Formula	Symmetry	Theory	Remark	Result
Ti2VIn	P4/mmm	r2SCAN meta-GGA	-	Pugh's ratio B/G 1.93; transverse sound velocity 3.06 km/s; Debye velocity 3.41 km/s; Debye temperature 391 K
V<sub>8</sub>Rh	#139	r2SCAN meta-GGA	metallic, and in good metals electrons carry most of the heat	Pugh's ratio B/G 3.94; v<sub>l</sub> 6.20 km/s; transverse sound velocity 2.70 km/s; Debye velocity 3.05 km/s; Debye temperature 384 K; κ<sub>ph</sub>,min 1.2 W/mK